Simulation summary

compound  symmetry  case  method  result
Ti₄MoC₅  R-3m, No. 166  +1% [0001] uniaxial strain  PET-MAD-S 1.6 (machine-learned potential)  strain energy per atom 1.115 meV atom⁻¹; axial stress under uniaxial loading (tensile positive) 3.594 GPa
InGa₂As₃  Imm2, No. 44  +4.5% [001] uniaxial strain  PBE  strain energy per atom 10.49 meV atom⁻¹; axial stress under uniaxial loading (tensile positive) 3.026 GPa
Nb₅N₆  P6₃/mcm, No. 193  (10-10) plane strained biaxially by -1%  PBE  strain energy per atom 4.026 meV atom⁻¹; average of the two in-plane principal stresses (tension taken as positive) -5.610 GPa
Ag₃Cu₃Sn₂  Amm2, No. 38  (001) plane strained biaxially by -0.8%  PET-OMat-S (machine-learned potential)  strain energy per atom 0.565 meV atom⁻¹; average of the two in-plane principal stresses (tension taken as positive) -0.638 GPa
2H-tungsten diselenide  -  ε = -4.5% along [0001], all other strain components zero  PET-OMat-S+D3(BJ) (machine-learned potential)  strain energy per atom 10.31 meV atom⁻¹; axial stress under uniaxial loading (tensile positive) -4.236 GPa
WC  P63mc  +1% biaxial strain in the (0001) plane  r2SCAN  strain energy per atom 1.190 meV atom⁻¹; average of the two in-plane principal stresses (tension taken as positive) 1.750 GPa
10H-silicon carbide  P3m1, No. 156  -1.2% [0001] uniaxial strain  PBEsol  strain energy per atom 2.804 meV atom⁻¹; axial stress under uniaxial loading (tensile positive) -6.503 GPa
paraelectric lithium niobate  R-3c, No. 167  (0001) plane strained biaxially by -3%  PET-OMAD-S (machine-learned potential)  strain energy per atom 16.72 meV atom⁻¹; average of the two in-plane principal stresses (tension taken as positive) -8.820 GPa